DFT results

formula, case, theory, remark, result
"SiH2(NHtBu)2 adsorbed on a free monolayer of MoS2, with one top S in 16 missing", "coverage 0.72 per nm², intact", r2SCAN+rVV10, -, "shortest hydrogen bond (N-H···S, from the adsorbate's H to the acceptor) 2.63 Å; largest change in Si-N bond length on adsorption -0.010 Å"
SiH₃(NiPr₂)/hydroxylated β-Ga₂O₃(010) with terminal and bridging OH coverages of 5.8 and 5.8 nm⁻² respectively, "coverage 0.73 per nm², intact", r2SCAN+rVV10, -, "shortest hydrogen bond (O-H···N, from the surface's H to the acceptor) 2.00 Å; largest change in C-N bond length on adsorption 0.019 Å; largest change in Si-H bond length on adsorption -0.017 Å; largest change in Si-N bond length on adsorption 0.016 Å"
"SiH₃(NiPr₂) adsorption on OH- and H-covered Ge(100)-2×1, one OH and one H per dimer, all OH on the same side of the row", "coverage 0.78 per nm², intact", r2SCAN+rVV10, "at best metastable, as a reacted form is lower in r2SCAN+rVV10", "shortest hydrogen bond (O-H···N, from the surface's H to the acceptor) 1.84 Å; largest change in Si-N bond length on adsorption 0.029 Å; largest change in C-N bond length on adsorption 0.019 Å; largest change in Si-H bond length on adsorption -0.013 Å"
"pyridine adsorbed on GaN(10-10), with one OH on each top Ga and one H on each top N", "coverage 1.01 per nm², intact", r2SCAN+rVV10, -, "shortest hydrogen bond (O-H···N, from the surface's H to the acceptor) 1.83 Å"